TiWSi4 [Amm2], -2.4% biaxial strain in the (001) plane by PBEsol (remark: doubtful) -> total energy per atom referenced to zero strain 14.53 meV per atom
Sn3SiGe4 [P3m1], -3.6% biaxial strain in the (11-20) plane by GFN1-xTB (tight binding) -> total energy per atom referenced to zero strain 19.34 meV per atom, mean in-plane stress (negative in compression) -3.074 GPa
cesium zinc chloride (Cs4ZnCl6) [Im-3m, #229], +1.5% uniaxial strain along [001] by PBEsol -> total energy per atom referenced to zero strain 0.231 meV per atom, uniaxial stress (+ tensile, − compressive) 0.230 GPa
Mo3SnS5Se3 [P3m1], -3% uniaxial strain along [11-20], other dimensions held by GFN1-xTB (tight binding) (remark: doubtful: it relaxed to a cell whose proportions differ from the given one's by over 8%) -> total energy per atom referenced to zero strain 8.365 meV per atom, uniaxial stress (+ tensile, − compressive) -5.130 GPa
Ga3AlN2P2 [P3m1, #156], +2.4% biaxial strain in the (0001) plane, other dimensions held by LDA (remark: doubtful: it includes the strain energy of another functional's geometry) -> total energy per atom referenced to zero strain 24.54 meV per atom
Zn7HgSe4S4 [Pm, #6], +1% biaxial strain in the (001) plane by PET-MAD-S 1.6 (machine-learned potential) -> total energy per atom referenced to zero strain 1.719 meV per atom, mean in-plane stress (negative in compression) 1.240 GPa
zincblende CuCl, +4.5% uniaxial strain along [110] by PET-OMAD-S+D3(BJ) (machine-learned potential) -> total energy per atom referenced to zero strain 2.338 meV per atom, uniaxial stress (+ tensile, − compressive) 1.098 GPa
Al5N2PAs2 [R3m, #160], -2.4% uniaxial strain along [0001] by PBE -> total energy per atom referenced to zero strain 5.526 meV per atom, uniaxial stress (+ tensile, − compressive) -4.259 GPa
Fe-Co-Mn compound Fe3Co2Mn [P-3m1, #164], +1.5% biaxial strain in the (0001) plane, other dimensions held by PET-OMat-S (machine-learned potential) -> total energy per atom referenced to zero strain 6.857 meV per atom, mean in-plane stress (negative in compression) 6.162 GPa
ZrWAl6 [C2/m], +2% biaxial strain in the (001) plane, other dimensions held by SevenNet-l3i5 (machine-learned potential) -> total energy per atom referenced to zero strain 10.61 meV per atom, mean in-plane stress (negative in compression) 4.990 GPa
spinel Co3O4, -4.5% biaxial strain in the (001) plane by PET-OMat-S (machine-learned potential) -> total energy per atom referenced to zero strain 28.78 meV per atom, mean in-plane stress (negative in compression) -11.60 GPa
scandium gallium aluminum nitride (ScGaAlN3) [I4mm, #107], -3% biaxial strain in the (001) plane by CHGNet 0.3.0+D3(BJ) (machine-learned potential) -> total energy per atom referenced to zero strain 15.76 meV per atom, mean in-plane stress (negative in compression) -10.44 GPa